1. gas-phase dissociative ionization e⁻ + PGMEA → CH3OCH2CHCH3 + OAc⁺ (rearranged) + 2 e⁻, parent molecule: 1-methoxy-2-propyl acetate: r2SCAN-D4//ωB97X-D3(BJ) thermodynamic energy threshold E_thr at 0 K 11.29 eV
2. gas-phase dissociative electron attachment e⁻ + CuCp(C2Me2) → CuCp⁻ + MeC≡CMe, C2Me2: 2-butyne: PBE0-D3(BJ)//ωB97X-D3(BJ) (remark: not checked against measurements; a structure keeps a stray imaginary mode) thermodynamic energy threshold E_thr at 0 K 0.88 eV
3. gas-phase dissociative electron attachment e⁻ + GaEt2 → GaEt + C2H5⁻: r2SCAN-D4//ωB97X-D3(BJ) (remark: not checked against measurements) thermodynamic energy threshold E_thr at 0 K 1.69 eV
4. H⁻ + Sn(NH2)⁺ ion-pair channel of gas-phase SnH(NH2) under electron impact: ωB97M-V//ωB97X-D3(BJ) (remark: not checked against measurements) thermodynamic energy threshold E_thr at 0 K 8.52 eV
5. gas-phase ion-pair formation e⁻ + MoOCl(OtBu) → MoOCl⁻ + OtBu⁺ (rearranged) + e⁻: B2GP-PLYP-D3(BJ)//ωB97X-D3(BJ) (remark: not checked against measurements; a ground state's spin is unsure) thermodynamic energy threshold E_thr at 0 K 8.79 eV
6. the gas-phase ion-pair formation e⁻ + P(OEt) → P⁻ + OEt⁺ (rearranged) + e⁻: ωB97M-V//ωB97X-D3(BJ) (remark: not checked against measurements) thermodynamic energy threshold E_thr at 0 K 8.80 eV
7. the gas-phase dissociative ionization e⁻ + Nb(NEt2) → Nb⁺ + NEt2 + 2 e⁻: PBE0-D3(BJ)//ωB97X-D3(BJ) (remark: not checked against measurements; an atom's spin-orbit lowering may be too small) thermodynamic energy threshold E_thr at 0 K 10.20 eV
8. Br⁻ + BHBr⁺ ion-pair channel of gas-phase BHBr2 under electron impact: ωB97M-V//ωB97X-D3(BJ) (remark: not checked against measurements) thermodynamic energy threshold E_thr at 0 K 8.52 eV
9. the gas-phase dissociative electron attachment e⁻ + Rh(acac)2 → Rh(acac)⁻ + acac, acac: acetylacetonato: B2GP-PLYP-D3(BJ)//ωB97X-D3(BJ) (remark: not checked against measurements; a ground state's spin is unsure) thermodynamic energy threshold E_thr at 0 K 3.67 eV
10. gas-phase dissociative electron attachment e⁻ + WO2(OMe) → WO(OMe) + O⁻: CCSD(T)//ωB97X-D3(BJ) (remark: not checked against measurements) thermodynamic energy threshold E_thr at 0 K 5.84 eV
11. the gas-phase dissociative ionization e⁻ + Ir(SiH3)(CO)3 → Ir(SiH3)(CO)2 + CO⁺ + 2 e⁻: r2SCAN-D4//ωB97X-D3(BJ) (remark: not checked against measurements) thermodynamic energy threshold E_thr at 0 K 15.74 eV
12. gas-phase dissociative ionization e⁻ + ZrMeCl → ZrCl + CH3⁺ + 2 e⁻: B2GP-PLYP-D3(BJ)//ωB97X-D3(BJ) (remark: not checked against measurements; a ground state's spin is unsure) thermodynamic energy threshold E_thr at 0 K 12.91 eV
13. dissociative electron capture by gaseous TaO(OH)2 to give Ta(OH)2 + O⁻: PBE0-D3(BJ)//ωB97X-D3(BJ) (remark: not checked against measurements; a ground state's spin is unsure) thermodynamic energy threshold E_thr at 0 K 6.44 eV
14. the gas-phase dissociative electron attachment e⁻ + Si(allyl)(OMe)3 → Si(allyl)(OMe)2⁻ (rearranged) + OCH3: r2SCAN-D4//ωB97X-D3(BJ) (remark: not checked against measurements) thermodynamic energy threshold E_thr at 0 K 3.67 eV
15. gas-phase ion-pair formation e⁻ + GeMeF → GeMe⁺ + F⁻ + e⁻: PBE0-D3(BJ)//ωB97X-D3(BJ) (remark: not checked against measurements) thermodynamic energy threshold E_thr at 0 K 9.11 eV
16. the gas-phase dissociative ionization e⁻ + tBuOH → tBu + OH⁺ + 2 e⁻, parent molecule: tert-butanol: CCSD(T)//ωB97X-D3(BJ) thermodynamic energy threshold E_thr at 0 K 17.00 eV